Calculated properties

- TiNi2Pt (space group P4/mmm), (001) biaxial strain, ε = +3%: DFT (LDA) (remark: doubtful: the average over energy may be far from the value at the Fermi level itself, and can even change the other way) DOS near EF (about ±0.2 eV) 0.648 states/eV per atom